Simulation summary

Ti6N5 (titanium nitride) in C2/m, No. 12, (110) slab, 8.5 Å film; PET-MAD-S 1.6 (machine-learned potential); E_surf: 2.83 J/m^2
Sn2Si7C in R3m, No. 160, (11-20) slab, 7.7 Å film; r2SCAN; E_surf: 1.32 J/m^2
BaMgY2O5 (barium magnesium yttrium oxide) in Immm, No. 71, (100) slab, 3.8 Å film; PBEsol; E_surf: 1.07 J/m^2
Ni3Si4 (nickel silicide) in R-3m, No. 166, (11-20) slab, 9.0 Å film; BLYP (remark: doubtful: it includes the strain energy of another functional's geometry); E_surf: 1.16 J/m^2
Zr3Pd2In in P4/mmm, (110) surface, 4.4 Å film; r2SCAN+rVV10; E_surf: 1.65 J/m^2
GdRuSi (gadolinium ruthenium silicide) in P4/nmm, No. 129, (100) slab, 8.3 Å film; PBEsol; E_surf: 1.74 J/m^2
Ba2GeO4 in I4/mmm, No. 139, (001) slab, 19.4 Å film; LDA (remark: doubtful: it includes the strain energy of another functional's geometry); E_surf: 0.47 J/m^2
Zr2WGe2 (zirconium tungsten germanide) in P4/mbm, No. 127, (100) slab, 6.8 Å film; r2SCAN; E_surf: 2.38 J/m^2
intermetallic Ir2Sn3 in C2/c, No. 15, (010) slab, 12.0 Å film; r2SCAN+rVV10 (remark: doubtful: it includes the strain energy of another functional's geometry); E_surf: 1.33 J/m^2
Na2PdH6 in Fm-3m, (111) surface, 12.5 Å film; r2SCAN+rVV10; E_surf: 0.29 J/m^2
Ba3Sr in Cmcm, (001) surface, 13.7 Å film; PBEsol; E_surf: 0.38 J/m^2
In2Al2PSb3 in Cm, No. 8, (010) slab, 4.4 Å film; r2SCAN+D3(BJ)-ATM+SOC (remark: doubtful: it includes the strain energy of another functional's geometry); E_surf: 0.56 J/m^2